Computed values

Calculations on NiIr$_{3}$Ge$_{4}$ (#6) with DFT-PBEsol yield a formation energy from the elements of -0.36 eV/atom. With TM, we obtain for YCuO3 (Pm-3m) a formation energy from the elements of -1.98 eV/atom. With DFT-HSE06, we obtain for AlAu$_{3}$ (#140) (remark: doubtful: it includes the strain energy of another functional's geometry) a formation energy from the elements of -0.22 eV/atom. With DFT-PBEsol, we obtain for Ni$_{7}$Fe$_{6}$V (#123) a formation energy from the elements of -0.07 eV/atom. With PET-OMat-S (machine-learned potential), we obtain for ZrTi$_{5}$CrN$_{7}$ (#160) a formation energy from the elements of -1.57 eV/atom. With SevenNet-0 (machine-learned potential), we obtain for SrTe3 (P-421m) (remark: doubtful) a formation energy from the elements of -0.86 eV/atom. Calculations on KRbCd2Co2Cl12 (C2) with DFT-r2SCAN yield a formation energy from the elements of -1.31 eV/atom. Calculations on Ag3Sn5 (Pmmm) with DFT-HSE06 (remark: doubtful: it includes the strain energy of another functional's geometry) yield a formation energy from the elements of 0.13 eV/atom. Calculations on La2MnAlSe6 (Fm-3m) with AM05 (remark: doubtful: it includes the strain energy of another functional's geometry) yield a formation energy from the elements of -1.02 eV/atom. Calculations on ZnHg$_{3}$S$_{2}$Se$_{2}$ (#35) with MS2 yield a formation energy from the elements of -0.27 eV/atom. Experimentally, TaS2 (phase not stated) has a formation enthalpy of -354 kJ/mol (298.15 K). Calculations on tantalum disulphide (#205) with rVV10 yield a formation energy from the elements of -0.78 eV/atom. With DFT (LDA), we obtain for Hf$_{5}$Ta$_{4}$Ti (#123) (remark: doubtful: it includes the strain energy of another functional's geometry) a formation energy from the elements of 0.20 eV/atom. With RPA@r²SCAN, we obtain for Co$_{4}$VSi$_{5}$ (#156) a formation energy from the elements of -0.19 eV/atom. Calculations on InAgSiSe$_{4}$ (#82) with r²SCAN-L yield a formation energy from the elements of -0.49 eV/atom. With r²SCAN+rVV10, we obtain for laitakarite (Bi$_{4}$Se$_{3}$) (#166) a formation energy from the elements of -0.30 eV/atom. With DFT-PBEsol, we obtain for Fe4CoPb2 (R-3m) a formation energy from the elements of 0.36 eV/atom.